First-principles data

Crystal & Symmetry & Method & Remark & Result \\
\hline
ordered Sn0.5Ge0.5Se0.5S1.5 & Pm & LDA & doubtful: the gap is so narrow that the bands may be inverted & hole mass (harmonic mean over directions) 0.693 m_e \\
ordered Ga1.5Al0.5O3 & R3 & SevenNet-0+D3(BJ) (machine-learned potential) & - & formation energy -2.24 eV/atom \\